compound  symmetry  case  theory  remark  result
Ga3NPAs  #44  (1 0 0) surface, film 5.5 angstroms in thickness  GGA-PBEsol  doubtful: the gap is so narrow that the bands may be crossed or inverted  calculated Eg^dir 0.028 eV
Al2In2PAsSb2  Amm2  -  r2SCANh  -  calculated energy band gap 1.0 eV